DFT results

Formula & Space group & System & Method & Remark & Electron effective mass m* [m_e] & lab value \\
\hline
alpha-sodium aluminate & R$\bar{3}$m & under uniaxial strain of +1% in the [1$\bar{1}$00] direction & PBEsol & - & 0.39 & - \\
GeSi$_{2}$ & Cm & - & AM05 & doubtful & 0.29 & - \\
W3MoS7Te & - & sheet, +2.4% biaxial strain in its plane & r2SCAN & - & 0.32 & - \\
Zn$_{7}$S$_{4}$Se$_{3}$ & R3m & (0001) plane strained biaxially by +1.6%, remaining dimensions unchanged & r2SCAN & - & 0.16 & - \\
AlGaSb2 & P3m1 & - & r²SCAN+D3(BJ)-ATM & - & 0.07 & - \\
ordered Sc$_{0.5}$Al$_{0.5}$N & P3m1 & under an applied pressure of 5 GPa & revPBE & doubtful & 0.77 & - \\
ordered ZrS$_{0.5}$Se$_{1.5}$ & - & free-standing 2D crystal & PBE & doubtful & 0.41 & - \\
B$_{4}$AlNAs$_{4}$ & R3m & - & PBEsol & - & 0.41 & - \\
Ca$_{2}$TiSnO$_{6}$ & P4/mmm & - & PBEsol & doubtful & 0.64 & - \\
SnSi5C6 & P3m1 & at 4.5 GPa & r2SCAN & - & 0.42 & - \\
LiInTi$_{2}$O$_{6}$ & R3 & - & PBEsol & - & 2.59 & - \\
cubic BaSnO3 & Pm-3m & - & PBEsol & - & 0.16 & BaSnO3 (Pm-3m): electron mass 0.35 m_e (film, 9e+19 carriers per cm³, La-doped, heteroepitaxial on SrTiO3, IR spectroscopy) \\
ordered W$_{0.75}$Mo$_{0.25}$Se$_{2}$ & P$\bar{6}$m2 & - & GFN1-xTB (tight binding) & doubtful: it relaxed to a cell whose proportions differ from the given one's by over 8% & 0.92 & - \\
ordered W$_{0.5}$Mo$_{0.5}$S$_{1.5}$Se$_{0.5}$ & - & free-standing 2D crystal, uniaxial strain of -1.6% in the sheet plane, transverse to the shortest primitive vector & GLLB-SC & - & 0.41 & - \\
ordered Ba$_{0.5}$Ca$_{0.5}$TiO$_{3}$ & Imm2 & under biaxial strain of +1% in the (100) plane & PBEsol & - & 0.88 & - \\
PbBi$_{2}$TiO$_{6}$ & Pmm2 & - & r2SCAN & doubtful & 0.59 & - \\
YAl4BN6 & P3m1 & - & PBE & - & 1.52 & - \\
ZrO2 & Pbcn & - & PBEsol & - & 0.96 & - \\
ordered Hf$_{0.75}$Zr$_{0.25}$S$_{0.75}$Se$_{1.25}$ & P3m1 & under biaxial strain of +2.4% in the (0001) plane & PBE+D3(BJ) & - & 0.54 & - \\
tetragonal copper(I) tetraiodomercurate(II) & - & under uniaxial strain of +1.2% in the [110] direction & LDA & doubtful: the gap is so narrow that the bands may be inverted & 0.11 & - \\
titanium dioxide-II & Pbcn & - & GFN1-xTB (tight binding) & doubtful & 4.18 & TiO2 (anatase, I41/amd): electron mass 1 m_e (smallest effective mass, slightly oxygen-deficient) \\
Ta$_{3}$VO$_{10}$ & Pm & under an applied pressure of 5 GPa & optB88-vdW+U & doubtful & 1.68 & - \\
Pb$_{4}$Zr$_{2}$Sb$_{2}$O$_{13}$ & Imm2 & under uniaxial strain of -1.2% in the [100] direction & r2SCAN & - & 0.36 & - \\
SbTaN$_{2}$O & Fmmm & - & PBEsol & doubtful: the gap is so narrow that the bands may be inverted & 0.20 & - \\